Simulation summary

TlOCN (Ima2) | DD-RSH-CAM with spin-orbit coupling | computed band gap: 4.32 eV
ScTi8O6 (P2/m), (102) surface | DFT (r2SCAN) | surface energy: 1.53 J/m2
Co4SiP3 (011) (No. 6), slab: large | DFT (r2SCAN) | adsorption energy of H2O by r2SCAN: -0.57 eV | adsorption energy of NH3 by r2SCAN: -1.15 eV | adsorption energy of H2O less that of NH3 by r2SCAN: 0.58 eV
m-lanthanum vanadate | DFT (r2SCAN) | formation energy: -3.28 eV/atom